Simulation summary

* amorphous In-Ga-Zn oxide (In:Ga:Zn = 1:3:6), Zn atom (neighbours O at 2.00, 2.02 and 2.06 Å; nearest metal Zn at 2.72 Å; 2.1 Å from the defect) at an O vacancy (charge +1; the missing O was bonded to 1 Ga and 3 Zn; nearest metals Zn at 1.8 Å, Zn at 2.1 Å, Zn at 2.3 Å, Ga at 2.7 Å and Zn at 2.9 Å): LAK on r2SCAN geometries (remark: not checked against measurements; a learned potential made the glass; the isotropic part lacks core polarization; this form is never the stable one in HSE06) isotropic ⁶⁷Zn hyperfine coupling 299 MHz, principal ⁶⁷Zn hyperfine value (smallest in size) 287 MHz, principal ⁶⁷Zn hyperfine value (middle in size) 289 MHz, principal ⁶⁷Zn hyperfine value (largest in size) 320 MHz
* diamond cubic Si (Fd-3m), Al on Si's site next to Pt on Si's site, charge 0, spin 1/2, about C1 symmetry, nucleus: Si with 4 Si at 2.35 to 2.36 Å, 3.77 Å from the atom with the most spin: PBEsol on HSE06 geometries (remark: the isotropic part lacks core polarization) isotropic ²⁹Si hyperfine coupling a -19.7 MHz, axial ²⁹Si hyperfine coupling b (A∥ = a + 2b) -3.96 MHz